DFT results

## W-site Ti at the commensurate WSi<sub>2</sub>(110)/TaN(0001) heterointerface, with tetragonal WSi<sub>2</sub> and Ta-terminated TaN of WC type, optimal segregation site, A = 0.71 nm² per solute, coincidence lattice of 4:9 surface meshes, azimuthal rotation 0.2°, TaN strained by 3.1% and 2.3%
r2SCAN meta-GGA results
remark: an idealized interface, with no sites tried inside the TaN
shortest Ti-Si distance from the solute: 2.56 Å
shortest Ti-Ta distance from the solute: 2.56 Å
shortest Ti-W distance from the solute: 3.21 Å
Q<sub>Bader</sub>(Ti solute): 1.09 e
μ<sub>Hirshfeld</sub>(Ti solute): 0.00 Bohr magnetons
V<sub>Voronoi</sub> of the Ti solute: 14.6 Å3

## Ti on the Si site at the (103)[010] symmetric tilt grain boundary in C11b WSi<sub>2</sub>, lowest-energy site, one solute atom per 1.00 nm²
r2SCAN meta-GGA results
shortest Ti-Si distance from the solute: 2.58 Å
shortest Ti-W distance from the solute: 2.68 Å
Q<sub>Bader</sub>(Ti solute): 1.27 e
V<sub>Voronoi</sub> of the Ti solute: 14.1 Å3

## Ti substituting for Mo at the (211) twin boundary in C11b MoSi2, most stable site, one solute atom per 0.85 nm²
r2SCAN meta-GGA results
shortest Ti-Si distance from the solute: 2.45 Å
shortest Ti-Mo distance from the solute: 3.29 Å
Q<sub>Bader</sub>(Ti solute): 1.21 e
V<sub>Voronoi</sub> of the Ti solute: 14.2 Å3